* InGaZnO₄ in the amorphous state, O atom (bonded to 2 Ga and 1 Zn; 2.78 Å from the defect) at an O vacancy holding two H (charge +2; as one H on metal and a hydroxyl; the missing O was bonded to 2 Ga and 1 Zn; nearest metals Ga at 1.8 Å, Ga at 1.9 Å, Zn at 2.5 Å, Zn at 3.9 Å and Ga at 3.9 Å): r2SCAN (remark: not checked against measurements; a learned potential made the glass; without the cell's charged background, about 0.2 eV higher per unit of positive charge; with the core hole its sign may differ) initial-state O 1s binding-energy shift (relative to its element's mean in the defect-free film) 0.24 eV, initial-state O 1s binding-energy shift (relative to the same atom without the defect) 0.20 eV
* non-crystalline SiO₂ with 4.1 surface OH groups per square nanometer, reaction W(CO)6 → W(CO)5* + CO at a full inhibitor layer of (dimethylamino)trimethylsilane (bound by SiMe3(NMe2) + H* → SiC3H9* + C2H7N; 2.8 per nm²), less one molecule per cell,, 1.45 nm² cell: rev-vdW-DF2//r²SCAN+rVV10 (remark: not checked against measurements; one patch of a glass that a learned potential made; the slab has a lower form) transition-state energy (relative to the separated reactants) 1.20 eV, activation barrier (from the adsorbed state) 1.71 eV, shift of the transition-state energy by the inhibitor (inhibited less uninhibited surface, each at its best site) 0.49 eV, reaction energy (from the separated reactants to the adsorbed products) 0.88 eV, reaction energy (from the separated reactants to the separated products) 1.02 eV